formula; space group; theory; remark; result
Zr5ZnSn3; P6_3/mcm; r2SCAN, intrinsic part, bands filled at 300 K; -; "spin Hall conductivity in r2SCAN with the spin along its own flow 7 ħ/e S/cm; spin Hall conductivity in r2SCAN -122 ħ/e S/cm"
Nb5Se4; I4/m; r2SCAN, intrinsic part, bands filled at 300 K; -; "spin Hall conductivity in r2SCAN with the spin along its own flow 145 ħ/e S/cm; spin Hall conductivity in r2SCAN -81 ħ/e S/cm"
Hf2AlSi2; Immm; r2SCAN, intrinsic part, bands filled at 300 K; -; "spin Hall conductivity in r2SCAN with the spin along its own flow 441 ħ/e S/cm; spin Hall conductivity in r2SCAN -640 ħ/e S/cm"
YTa2N4; Cmcm; r2SCAN, intrinsic part, bands filled at 300 K; -; "spin Hall conductivity in r2SCAN with the spin along its own flow 73 ħ/e S/cm; spin Hall conductivity in r2SCAN -17 ħ/e S/cm"
Ca3Co4Si4; I-43m; r2SCAN, intrinsic part, bands filled at 300 K; -; "spin Hall conductivity in r2SCAN with the spin along its own flow 0 ħ/e S/cm; spin Hall conductivity in r2SCAN 301 ħ/e S/cm"
Hf3CdN; Cmcm; r2SCAN, intrinsic part, bands filled at 300 K; -; "spin Hall conductivity in r2SCAN with the spin along its own flow 76 ħ/e S/cm; spin Hall conductivity in r2SCAN -58 ħ/e S/cm"
InSn4Te5; R-3m; r2SCAN, intrinsic part, bands filled at 300 K; -; "spin Hall conductivity in r2SCAN with the spin along its own flow 6 ħ/e S/cm; spin Hall conductivity in r2SCAN 47 ħ/e S/cm"
TiTa3B4; Pmm2; r2SCAN, intrinsic part, bands filled at 300 K; -; "spin Hall conductivity in r2SCAN with the spin along its own flow 239 ħ/e S/cm; spin Hall conductivity in r2SCAN -775 ħ/e S/cm"
SbTeSe3; P-1; r2SCAN, intrinsic part, bands filled at 300 K; -; "spin Hall conductivity in r2SCAN with the spin along its own flow 3 ħ/e S/cm; spin Hall conductivity in r2SCAN 0 ħ/e S/cm"
Hf5Bi4; I4/m; r2SCAN, intrinsic part, bands filled at 300 K; without its moments; "spin Hall conductivity in r2SCAN with the spin along its own flow 174 ħ/e S/cm; spin Hall conductivity in r2SCAN -376 ħ/e S/cm"
Ag5Au5Zn2; C2/m; r2SCAN, intrinsic part, bands filled at 300 K; -; "spin Hall conductivity in r2SCAN with the spin along its own flow 145 ħ/e S/cm; spin Hall conductivity in r2SCAN 300 ħ/e S/cm"
Pt3S2; R32; r2SCAN, intrinsic part, bands filled at 300 K; -; "spin Hall conductivity in r2SCAN with the spin along its own flow 108 ħ/e S/cm; spin Hall conductivity in r2SCAN 241 ħ/e S/cm"
Sb3OTe3; P6_3/m; r2SCAN, intrinsic part, bands filled at 300 K; two meshes differ by 110; spin Hall conductivity in r2SCAN with the spin along its own flow 144 ħ/e S/cm
Ca5Ge3; I4/mcm; r2SCAN, intrinsic part, bands filled at 300 K; -; "spin Hall conductivity in r2SCAN with the spin along its own flow 2 ħ/e S/cm; spin Hall conductivity in r2SCAN 18 ħ/e S/cm"
PdAg3; I4/mmm; r2SCAN, intrinsic part, bands filled at 300 K; -; "spin Hall conductivity in r2SCAN with the spin along its own flow 29 ħ/e S/cm; spin Hall conductivity in r2SCAN 129 ħ/e S/cm"
LuPdSn; P-62m; r2SCAN, intrinsic part, bands filled at 300 K; -; "spin Hall conductivity in r2SCAN with the spin along its own flow 168 ħ/e S/cm; spin Hall conductivity in r2SCAN 119 ħ/e S/cm"
HfNiBi; Pmma; r2SCAN, intrinsic part, bands filled at 300 K; -; "spin Hall conductivity in r2SCAN with the spin along its own flow 119 ħ/e S/cm; spin Hall conductivity in r2SCAN -1 ħ/e S/cm"
ZnAl2; P-3m1; r2SCAN, intrinsic part, bands filled at 300 K; two meshes differ by 41; spin Hall conductivity in r2SCAN with the spin along its own flow 17 ħ/e S/cm
YAl3C3; P63/mmc; r2SCAN, intrinsic part, bands filled at 300 K; -; "spin Hall conductivity in r2SCAN with the spin along its own flow 0 ħ/e S/cm; spin Hall conductivity in r2SCAN 0 ħ/e S/cm"
Mo3S4; R-3; r2SCAN, intrinsic part, bands filled at 300 K; -; "spin Hall conductivity in r2SCAN with the spin along its own flow 53 ħ/e S/cm; spin Hall conductivity in r2SCAN -131 ħ/e S/cm"
Sb3OSe3; P6_3/m; r2SCAN, intrinsic part, bands filled at 300 K; -; "spin Hall conductivity in r2SCAN with the spin along its own flow 353 ħ/e S/cm; spin Hall conductivity in r2SCAN 129 ħ/e S/cm"
AlSb2Te; P4/mmm; r2SCAN, intrinsic part, bands filled at 300 K; -; "spin Hall conductivity in r2SCAN with the spin along its own flow 173 ħ/e S/cm; spin Hall conductivity in r2SCAN -163 ħ/e S/cm"
Nb5Ga3; I4/mcm; r2SCAN, intrinsic part, bands filled at 300 K; -; "spin Hall conductivity in r2SCAN with the spin along its own flow 58 ħ/e S/cm; spin Hall conductivity in r2SCAN -352 ħ/e S/cm"
V2WMo; Fm-3m; r2SCAN, intrinsic part, bands filled at 300 K; -; "spin Hall conductivity in r2SCAN with the spin along its own flow 0 ħ/e S/cm; spin Hall conductivity in r2SCAN -426 ħ/e S/cm"